First-principles data

ordered TiGa0.5Al0.5 (space group #65) by PBEsol (remark: without LO-TO splitting) -> highest Γ-point phonon frequency 347 cm^-1
NaNbS3 (space group #161) by r2SCAN (remark: doubtful) -> electron effective mass m* 0.57 m₀